First-principles data

compound; symmetry; system; functional; remark; result
monoclinic HfO2; P21/c; Al on Hf's site next to N on O's site, in its lowest form at each charge; r²SCAN; not checked against measurements; "charge-state +2 relaxation volume, Fermi level pinned to the valence band edge -1.5 Å^3; ΔV_rel (q = +2, E_F = E_C) 0.2 Å^3; sensitivity of the defect formation energy to biaxial tensile strain in the (001) plane, charge state +2, electron chemical potential at the VBM -76 meV/%; formation energy change per unit tensile strain under [100] uniaxial stress, q = +2, E_F at the valence band maximum -29 meV/%"
2H-aluminum nitride; -; Hf_Al, in its lowest form at each charge; DD-r2SCAN; not checked against measurements; "relaxation volume in charge state 0 9.6 Å^3; rate of change of formation energy with (001) in-plane biaxial tensile strain at charge 0 -213 meV/%; dE_f/dε for uniaxial stress ∥ [100] (ε > 0 in tension, q = 0, min. over orientations) -81 meV/%; maximum ∂E_form/∂ε over orientations, uniaxial tension along [100] with lateral relaxation, charge state 0 -66 meV/%"
bcc iron; Im-3m, no. 229; In_Fe; RPBE; this method missed its lab check; "defect relaxation volume 12.3 Å^3; formation energy sensitivity to equibiaxial tensile strain in the (110) plane, ∂E_form/∂ε -151 meV/%; strain derivative of the defect formation energy under uniaxial tension along [100] -40 meV/%"
diamond cubic silicon; Fd-3m, no. 227; Cd_Si, in its lowest form at each charge; HSE; the spin is unsure; "relaxation volume in charge state 0 10.6 Å^3; rate of change of formation energy with (001) in-plane biaxial tensile strain at charge 0 -82 meV/%; dE_f/dε for uniaxial stress ∥ [110] (ε > 0 in tension, q = 0, min. over orientations) -66 meV/%; maximum ∂E_form/∂ε over orientations, uniaxial tension along [110] with lateral relaxation, charge state 0 -10 meV/%"
IGZO (InGaZnO4); P2/m, no. 10; Ga_Zn–V_In complex, with its cations ordered, in its lowest form at each charge; HSEsol; not checked against measurements; "charge-state -2 relaxation volume, Fermi level pinned to the valence band edge -1.1 Å^3; ΔV_rel (q = -2, E_F = E_C) -8.4 Å^3; sensitivity of the defect formation energy to biaxial tensile strain in the (001) plane, charge state -2, electron chemical potential at the VBM 12 meV/%; formation energy change per unit tensile strain under [100] uniaxial stress, q = -2, E_F at the valence band maximum 24 meV/%"
Ni2Al3; P-3m1, no. 164; oxygen displaced off-center from the aluminum lattice site, the 1a Al site; r²SCAN; -; "relaxation volume in a 180-site supercell -0.2 Å^3; separation between the defect atom and its nearest Al neighbour 1.80 Å; O defect-atom offset from the site center, Δr 1.23 Å; net atomic charge of the O defect atom from Bader analysis -1.32 e"
α-quartz silicon dioxide; -; As_Si–V_O complex, in its lowest form at each charge; HSEsol; not checked against measurements; relaxation volume in charge state 0 -3.5 Å^3
L12 scandium trialuminide; -; Zn_Sc; RPBE; not checked against measurements; "defect relaxation volume 0.2 Å^3; formation energy sensitivity to equibiaxial tensile strain in the (001) plane, ∂E_form/∂ε -2 meV/%; strain derivative of the defect formation energy under uniaxial tension along [100] -1 meV/%"
A-type lanthana; -; Al_La, in its lowest form at each charge; DD-r2SCAN; not checked against measurements; "charge-state -1 relaxation volume, Fermi level pinned to the valence band edge -2.4 Å^3; ΔV_rel (q = -1, E_F = E_C) -2.9 Å^3"
4H-silicon carbide; -; Ir_i, in its lowest form at each charge; HSE; not checked against measurements; "relaxation volume in charge state 0 20.9 Å^3; rate of change of formation energy with (001) in-plane biaxial tensile strain at charge 0 -600 meV/%; dE_f/dε for uniaxial stress ∥ [100] (ε > 0 in tension, q = 0, min. over orientations) -271 meV/%; maximum ∂E_form/∂ε over orientations, uniaxial tension along [100] with lateral relaxation, charge state 0 -187 meV/%"
copper dialuminide (CuAl2); I4/mcm, no. 140; Re_Cu; r²SCAN; -; "relaxation volume in a 192-site supercell 7.4 Å^3; separation between the defect atom and its nearest Cu neighbour 2.50 Å; net atomic charge of the Re defect atom from Bader analysis -4.51 e"
B2 nickel monoaluminide; -; Y_Al; r²SCAN; not checked against measurements; "defect relaxation volume 14.8 Å^3; formation energy sensitivity to equibiaxial tensile strain in the (001) plane, ∂E_form/∂ε -117 meV/%; strain derivative of the defect formation energy under uniaxial tension along [100] -36 meV/%"